DFT results

r2SCAN meta-GGA predicts that Ca4Tb2Pb2CO (P4/mmm) has a formation enthalpy of -1.21 eV atom⁻¹.

r²SCAN+U gives iron rhodium oxide (Fe3RhO6) (R3) a formation enthalpy of -1.50 eV atom⁻¹.

r2SCAN meta-GGA predicts that YMgNi2 (Fm-3m) has a formation enthalpy of -0.19 eV atom⁻¹.

DFT (PBEsol) predicts that NiGe2SiO7 (P1) has a formation enthalpy of -1.78 eV atom⁻¹.

r2SCAN meta-GGA gives zinc platinum oxide (Zn2PtO4) (P4_122) a formation enthalpy of -1.23 eV atom⁻¹.

r²SCAN+rVV10 gives yttrium technetium silicide (YTc3Si) (P4/nmm) a formation enthalpy of -0.42 eV atom⁻¹.

r²SCAN+D4 gives GeNb9O9Cl20F (Cm) a formation enthalpy of -2.05 eV atom⁻¹.

r2SCAN meta-GGA predicts that rock-salt SnAs has a formation enthalpy of -0.05 eV atom⁻¹.

r2SCAN meta-GGA gives Mg3Al4C4S (P6_3/mmc) a formation enthalpy of -0.38 eV atom⁻¹.

r²SCAN+U gives magnesium nickel manganese fluoride (MgNiMnF6) (P-42_1m) a formation enthalpy of -3.03 eV atom⁻¹.

HSE06 hybrid DFT gives ZrPtCd2 (F-43m) a formation enthalpy of -0.51 eV atom⁻¹.

r2SCAN meta-GGA gives strontium hafnium vanadium oxide (SrHfV2O8) (P-1) a formation enthalpy of -3.04 eV atom⁻¹.

r2SCAN meta-GGA predicts that RuAl2 (P6222) has a formation enthalpy of -0.75 eV atom⁻¹.

r2SCAN meta-GGA gives gallium vanadium oxide (GaVO4) (P-1) a formation enthalpy of -2.29 eV atom⁻¹.

r²SCAN+rVV10 gives magnesium niobium antimonide (MgNb5Sb2) (P-4m2) a formation enthalpy of -0.18 eV atom⁻¹.

rev-vdW-DF2 predicts that Sr2SnAsF3 (P3m1) has a formation enthalpy of -2.78 eV atom⁻¹.

rev-vdW-DF2 predicts that Hg5S4O14 (P-1) has a formation enthalpy of -0.67 eV atom⁻¹.

rev-vdW-DF2 predicts that CaPb2BiAuS5 (Cm) has a formation enthalpy of -0.77 eV atom⁻¹.

revTPSS gives Y3HfInAlSi4 (Pm) a formation enthalpy of -0.73 eV atom⁻¹.

r²SCAN+rVV10 predicts that Cu2Mg2Hg3CdGa2Te10 (C2) has a formation enthalpy of -0.41 eV atom⁻¹.

r²SCAN+rVV10 gives Pb2P3O10 (Cm) a formation enthalpy of -2.08 eV atom⁻¹.

DFT (PBEsol) gives yttrium aluminum boride (Y3AlB) (Pm-3m) a formation enthalpy of -0.17 eV atom⁻¹.

r2SCAN meta-GGA predicts that potassium strontium silicide (K3SrSi8) (P-3m1) has a formation enthalpy of -0.09 eV atom⁻¹.

r2SCAN meta-GGA predicts that the Cu-Zn compound Cu4Zn (I4/m) has a formation enthalpy of -0.06 eV atom⁻¹.